Simulation summary

According to GW (G0W0 from r²SCAN), Cd₂Ge₂AsP₃ (C2) (start: r²SCAN) has a calculated band gap of 1.33 eV.

According to GGA-PBEsol, CaNi₅Si₃ (Pnma) has a calculated band gap of 0.00 eV.

At the DD-RSH-CAM with spin-orbit coupling level, K₂AgVSe₄ (Fddd) shows a calculated band gap of 2.51 eV.

At the r²SCAN level, Y₅Ru₂ (C2/c) shows a calculated band gap of 0.00 eV.

At the HSE level, LaO(O₂) (Cmcm) shows a calculated band gap of 1.43 eV.

According to G0W0 with spin-orbit coupling, SrAgTeF (P4/nmm) has a calculated band gap of 2.38 eV.

According to r²SCAN, ThIrSi₃ (I4mm) has a calculated band gap of 0.00 eV. In experiments on it, the band gap is 0 eV (tI10, a metal, no gap).

At the HSE level, GaCrTeO₆ (P4₂nm) shows a calculated band gap of 3.54 eV.